compound; symmetry; case; theory; remark; result
Fe12CoGe3; Pm-3m, cubic; -; PBEsol; -; "density of electronic states g(E) within roughly 0.4 eV on either side of the Fermi level 1.028 states/eV per atom; spin polarisation near the Fermi level -16.27 %; largest atomic spin magnetic moment 2.486 μB"
Sc5Fe(110) slab; C2/m, monoclinic; slab thickness = 12.2 Å; HSE06; doubtful: it includes the strain energy of another functional's geometry; surface energy γ 1.7 J/m^2
Mg2CoWO6; R3; -; AM05+U; -; largest atomic spin magnetic moment 2.709 μB
MoSi7C8; I-4m2, tetragonal; B substituting for Si (site 1 of 2), 1/14 substitution; HSEsol; -; "density of electronic states g(E) within roughly 0.4 eV on either side of the Fermi level 0.068 states/eV per atom; spin polarisation near the Fermi level 99.65 %; total spin moment per cell 3 μB; largest atomic spin magnetic moment 0.852 μB"
Pb6SnSe4Te3; Cm, monoclinic; -; r²SCAN; -; "computed max. energy gap near EF 0.591 eV; computed E_gap (HOMO-LUMO) 0.591 eV"
Cu2CdGeS4; I-42m, tetragonal; -; PET-OMat-S+D3(BJ) (machine-learned potential); -; softest optical mode frequency at q = 0 (negative if unstable) 51.30 cm^-1
Ba2HoTaO6(110) slab; Fm-3m, cubic; slab thickness = 5.9 Å; r²SCAN; -; E_vac − E_VBM 5.1 eV
Ni6Zn2C; Fm-3m, cubic; Ag substituting for Zn, 1/8 substitution; TPSS; doubtful: it includes the strain energy of another functional's geometry; energy of substitution 1.6 eV
BaPd2P4(100) slab; I4/mmm, tetragonal; slab thickness = 13.6 Å; rVV10; -; vacuum work function 4.3 eV
NbCoAl5; P4/mmm, tetragonal; Ir substituting for Co, 1/4 substitution; LDA; doubtful: it includes the strain energy of another functional's geometry; energy of substitution -0.5 eV
La5Pb3S; P63/mcm, hexagonal; neutral N interstitial, 36-atom cell, chemical potentials of the pure elements; PET-OMat-S (machine-learned potential); -; formation enthalpy -1.0 eV
BaAu2GaSi; Cmme; Ag substituting for Au (4-fold site), 1 in 12; r2SCAN+rVV10; -; energy of substitution 0.5 eV
ZrTiSnS6; P3m1, trigonal; Ga substituting for Ti, 1/4 substitution; HSE06+D3(BJ); doubtful; "total spin moment per cell 0.500 μB; largest atomic spin magnetic moment 0.079 μB"
L21 Rh2CuSn(110) slab; -; slab thickness = 4.3 Å; r²SCAN; -; "mean nearest-neighbor separation 2.608 Å; film thickness t from the outermost nuclear positions 2.577 Å; shortest interatomic contact 2.585 Å"
vacancy-ordered double perovskite Rb2PdBr6(110) slab; -; slab thickness = 3.6 Å; PBEsol; -; E_vac − E_VBM 6.3 eV
V5GaGe2; I4/mcm, tetragonal; -; r²SCAN; -; volume 14 Å³ per atom